Computed values

Q: What does DFT (PBE) give for FeB-type TiSi (Pnma) (+2.25% biaxial strain in the (001) plane, other dimensions held)?
A: The mean density of states in a window of roughly ±0.2 eV centred on E_F is 0.330 states/eV per atom, the energy difference ΔE with respect to the unstrained lattice is 13.99 meV/atom and the avg. in-plane stress (+ = tension) is 7.112 GPa.

Q: What does DFT (PBEsol) give for TaGe (F-43m)?
A: The mean density of states in a window of roughly ±0.2 eV centred on E_F is 0.805 states/eV per atom and the avg. Fermi velocity v_F is 3.914 10⁵ m/s.

Task: estimate the DFT (PBE) result for rock salt YBi.
Answer: mean density of states in a window of roughly ±0.2 eV centred on E_F 0.150 states/eV per atom, Hill-averaged shear modulus G_H 30.42 GPa, E_Hill 76.96 GPa, C11 130.3 GPa, C12 16.70 GPa and C44 19.48 GPa

Task: estimate the DFT (PBE) result for NiSi2 (Fm-3m) ((001)-plane biaxial strain: +0.75%).
Answer: mean density of states in a window of roughly ±0.2 eV centred on E_F 0.300 states/eV per atom, avg. Fermi velocity v_F 6.862 10⁵ m/s, energy difference ΔE with respect to the unstrained lattice 0.409 meV/atom and avg. in-plane stress (+ = tension) 0.700 GPa

Q: What does DFT (PBE) give for Li2O3 (Pn-3m) (remark: doubtful)?
A: The mean density of states in a window of roughly ±0.2 eV centred on E_F is 0.438 states/eV per atom.

Q: What does RPBE give for a free-standing 2D crystal of TaS2?
A: The mean density of states in a window of roughly ±0.2 eV centred on E_F is 0.772 states/eV per atom.

Task: estimate the PW91 result for Co3NiGeSi3 (Pm).
Answer: mean density of states in a window of roughly ±0.2 eV centred on E_F 0.463 states/eV per atom

Q: What does WC give for AuAg3In (R3m) (biaxially strained by +1.5% in the (0001) plane, cell otherwise fixed) (remark: doubtful)?
A: The mean density of states in a window of roughly ±0.2 eV centred on E_F is 0.325 states/eV per atom.

Task: estimate the DFT (PBEsol) result for TaIrCoNi (Pmmm).
Answer: mean density of states in a window of roughly ±0.2 eV centred on E_F 0.653 states/eV per atom, avg. Fermi velocity v_F 2.768 10⁵ m/s, spin polarization around the Fermi energy -42.02 % and max. atomic spin moment m_s 0.499 μB

Task: estimate the vdW-DF2 result for TiMoN2 (P-3m1).
Answer: mean density of states in a window of roughly ±0.2 eV centred on E_F 0.394 states/eV per atom and avg. Fermi velocity v_F 3.196 10⁵ m/s

Q: What does DFT (PBE) give for Be5Zr (P6/mmm)?
A: The mean density of states in a window of roughly ±0.2 eV centred on E_F is 0.254 states/eV per atom, the Hill-averaged shear modulus G_H is 109.2 GPa, the E_Hill is 254.6 GPa, the C11 is 239.1 GPa, the C12 is 88.88 GPa and the C13 is 54.18 GPa.

Q: What does DFT (PBE) give for CoAu2InBi (P3m1)?
A: The mean density of states in a window of roughly ±0.2 eV centred on E_F is 0.877 states/eV per atom, the spin polarization around the Fermi energy is -51.62 % and the max. atomic spin moment m_s is 1.748 μB.

Task: estimate the r2SCAN+rVV10 result for nickeline (NiAs) (P63/mmc).
Answer: mean density of states in a window of roughly ±0.2 eV centred on E_F 0.465 states/eV per atom and avg. Fermi velocity v_F 6.511 10⁵ m/s

Task: estimate the r2SCAN meta-GGA result for ZrTiPd2Si4 (Pm) ((100)-plane biaxial strain: +2%).
Answer: mean density of states in a window of roughly ±0.2 eV centred on E_F 0.269 states/eV per atom, energy difference ΔE with respect to the unstrained lattice 5.669 meV/atom and avg. in-plane stress (+ = tension) 2.890 GPa

Q: What does DFT-LDA give for VNbCN (R3m)?
A: The mean density of states in a window of roughly ±0.2 eV centred on E_F is 0.418 states/eV per atom and the avg. Fermi velocity v_F is 4.735 10⁵ m/s.

Q: What does revPBE give for Mo3Ir (Pmm2)?
A: The mean density of states in a window of roughly ±0.2 eV centred on E_F is 1.060 states/eV per atom.

Task: estimate the r2SCAN meta-GGA result for CuGaCd (Pmmm) (-2.25% biaxial strain in the (001) plane).
Answer: mean density of states in a window of roughly ±0.2 eV centred on E_F 0.281 states/eV per atom and avg. Fermi velocity v_F 11.03 10⁵ m/s

Q: What does DFT (PBE) give for fcc Fe (remark: not the ground state)?
A: The mean density of states in a window of roughly ±0.2 eV centred on E_F is 1.482 states/eV per atom, the avg. Fermi velocity v_F is 3.761 10⁵ m/s, the spin polarization around the Fermi energy is 13.28 %, the Hill-averaged shear modulus G_H is 141.0 GPa, the E_Hill is 346.1 GPa and the C44 is 184.3 GPa.
When it is measured, the Young's modulus is 120 GPa (austenite (fcc), 1185 K, dynamic technique) and the C44 is 77 GPa (γ (fcc), single crystal, 1428 K, adiabatic, approximate). When Fe (Im-3m) is measured, the shear modulus is 81.6 GPa (293 K, soft).

Task: estimate the r2SCAN meta-GGA result for SrNb2C2 (P2/m).
Answer: mean density of states in a window of roughly ±0.2 eV centred on E_F 0.458 states/eV per atom

Q: What does r2SCAN meta-GGA give for AgCuAl (Imm2) (+2% uniaxial strain along [001])?
A: The mean density of states in a window of roughly ±0.2 eV centred on E_F is 0.222 states/eV per atom and the avg. Fermi velocity v_F is 11.45 10⁵ m/s.

Q: What does DFT (PBE) give for GePbCSn (P-4m2) ((001)-plane biaxial strain: -0.8%) (remark: doubtful)?
A: The mean density of states in a window of roughly ±0.2 eV centred on E_F is 0.205 states/eV per atom and the energy difference ΔE with respect to the unstrained lattice is 0.676 meV/atom.

Task: estimate the DFT-LDA result for Cd2OTe (P3m1).
Answer: mean density of states in a window of roughly ±0.2 eV centred on E_F 0.264 states/eV per atom

Task: estimate the DFT-LDA result for WVSe4 (Cmmm).
Answer: mean density of states in a window of roughly ±0.2 eV centred on E_F 0.896 states/eV per atom, spin polarization around the Fermi energy 15.04 % and max. atomic spin moment m_s 0.527 μB

Task: estimate the rev-vdW-DF2 result for PtCu (Cmmm) (at the lattice parameters of NiCu).
Answer: mean density of states in a window of roughly ±0.2 eV centred on E_F 0.329 states/eV per atom and avg. Fermi velocity v_F 9.116 10⁵ m/s